boundary diffusion of Si in fcc Cu along the Σ11 (113)[1-10] symmetric tilt boundary | r2SCAN meta-GGA (remark: this method missed its lab check) | segregation energy from its most stable site in bulk Cu (negative if bound) -0.07 eV
diffusion of Pd along the coincidence interface between Cu(111) and Ti-terminated TiN(111), matched at 4:3 surface cells, rotated by 30°, TiN strained by -2.4% and -2.4% | DFT (PBEsol) (remark: the same calculation in r2SCAN missed its lab check; an idealized interface; may depend on the cell's width) | segregation energy from its most stable site in bulk Cu (negative if bound) -0.27 eV
Pt transport along the coincidence interface of Cu(111) with TaN(0001) of WC type, Ta-terminated, matched at 4:3 surface cells, rotated by 30°, TaN strained by -0.6% and -0.6% | r2SCAN meta-GGA (remark: this method missed its lab check; an idealized interface) | segregation energy from its most stable site in bulk Cu (negative if bound) -0.39 eV
S migration along the coincidence-lattice interface of Cu(111) with Si-terminated 3C-SiC(111), matched at 13:9 surface cells, rotated by 13.9°, SiC strained by -1.4% and -1.4% | RPBE (remark: the same calculation in r2SCAN missed its lab check; an idealized interface) | segregation energy from its most stable site in bulk Cu (negative if bound) -1.27 eV